- BaSrHfSnO6 (F-43m, cubic): PBEsol volume per atom 13.9 Å³/atom
- Fe3NiP (Pm-3m): LDA (remark: doubtful) volume per atom 12.8 Å³/atom
- RuV2NbO8 (Cm, monoclinic), +0.75% uniaxial strain along [001]: PET-OMat-S (machine-learned potential) volume per atom 12.9 Å³/atom
- InAlP2 (P-4m2), +2.4% uniaxial strain along [001]: LDA volume per atom 22.3 Å³/atom